Simulation summary

When WThB4 in Cmmm is calculated with r²SCAN, the volume per atom is 11 A^3/atom.